Calculated properties

At the r2SCAN+rVV10 level, orthorhombic KPtPaTe$_3$ (space group Cmcm, orthorhombic) shows an energy offset between the first and second valence bands of 0.06 eV.

At the r2SCAN meta-GGA level, Tl2ScF5 (space group C2/c) shows an energy offset between the first and second valence bands of 0.00 eV.

According to r2SCAN+rVV10, CsMgPS4 (space group P21/m) has an energy offset between the first and second valence bands of 0.08 eV.

At the r2SCAN+rVV10 level, monoclinic SrLaAgSe$_3$ (space group P2$_1$/m, monoclinic) shows an energy offset between the first and second valence bands of 0.24 eV.